1. Hf1 Sc1 Ti5 Y1 [Amm2]: DFT-PBEsol density of electronic states g(E) within roughly 0.2 eV on either side of the Fermi level 0.945 states/eV per atom
2. Mn1 Nb2 Te4 [C2/m], 120° spin spiral: DFT-PBEsol magnetic moment 0.00 μB/atom
3. Na2 Se2 Sr1 [P-3m1]: DFT-HSE06 calculated band gap 3.33 eV
4. Hf1 Se3 Ta1 Te1 [Pm]: DFT-HSE06 calculated band gap 0.00 eV
5. modified spinel zinc orthosilicate, (100) in-plane biaxial strain of -3.6%: DFT-r2SCAN first-shell Si bond distance (max.) 1.678 Å, out-of-plane strain normal to (100) 3.221 %
6. Ni1 Rh1 Ti4 [P4/mmm], (001) in-plane biaxial strain of -1%: PET-OMAD-S (machine-learned potential) energy relative to the unstrained structure 1.803 meV atom⁻¹, ⟨σ$_{∥}$⟩ (tension positive) -1.939 GPa
7. Ag2 In1 Sb1 Se4 [Ama2]: DFT-r2SCAN calculated band gap 1.03 eV
8. Ag1 Cu8 Ni1 Pt2 [P2/m]: DFT-PBEsol calculated band gap 0.00 eV